DFT results

Q: What does PET-OMat-S (machine-learned potential) give for V4NbGa3 (I4/mmm)?
A: The lowest optical phonon frequency at Γ (imaginary shown as negative) is 76.19 cm-1.

Task: estimate the SevenNet-0+D3(BJ) (machine-learned potential) result for Sc2CF2 (R-3m).
Answer: lowest optical phonon frequency at Γ (imaginary shown as negative) 143.8 cm-1

Task: estimate the AM05 result for Cd5 Cu1 (P4/mmm, tetragonal).
Answer: lowest optical phonon frequency at Γ (imaginary shown as negative) 21.27 cm-1

Q: What does DFT (PBEsol) give for Au1 Bi2 Pt1 (P-3m1, trigonal)?
A: The lowest optical phonon frequency at Γ (imaginary shown as negative) is 59.60 cm-1.